When ZnTe (zinc telluride) is calculated with DFT (r2SCAN), the shortest Zn–Te distance around Zn (×4) is 2.65 Å and the Zn–Te stretching force constant for the 4 nearest Te neighbors is 3.4 eV/Å².